Calculated properties

With optB86b-vdW on r2SCAN geometries, we obtain for Ir migration by the vacancy mechanism in Ti2N (P42/mnm) (on Ti's site, paired with a vacancy of Ti) (remark: not checked against measurements; activation energies built on it missed their lab check) a migration barrier (within the (001) plane) of 2.22 eV, a upper bound on the migration barrier (in all three dimensions) of 2.25 eV and a top of the highest hop in which the guest moves (above the lowest guest-vacancy pair) of 2.17 eV.
Calculations on B on Pb's site in rock-salt PbSe (Fm-3m) with hybrid DFT (HSE06) yield a distance from the B atom to its nearest neighbour, Se (charge +1) of 1.95 Å and a displacement of the B atom from the lattice site (charge +1) of 1.42 Å.
Calculations on single Re atom on freestanding 1T-ZrS2 monolayer with one S vacancy in the top S layer (adsorbed state for incidence from below) with r2SCAN+rVV10 (remark: the spin state depends on the k-mesh) yield a Hirshfeld moment of Re of 1.27 μB and a net spin moment of 3 μB.
Calculations on Ge-H oxidation of GeH3-H by ClO⁻(aq) (single-step oxidation in 1 M etchant, 3 extra water molecules treated explicitly) with ωB97M-V/SMD//B3LYP-D4 (remark: this method missed its lab check; B3LYP-D4 and ωB97M-V disagree, so the saddle may be misplaced; only the oxidant's O transfer was searched, and its Cl transfer may be much faster; ωB97M-V's barriers for Ge and SiGe are far above those from measured etch rates) yield a Gibbs energy barrier at 25 °C (largest rise from the reactants or any minimum reached first) of 134.8 kJ/mol, a log10 of the Eyring rate per bond in s⁻¹ (25 °C, 1 mol/L of etchant) of -10.8 and a log10 of the second-order Eyring rate constant per bond in L mol⁻¹ s⁻¹ (25 °C, dilute limit) of -10.8.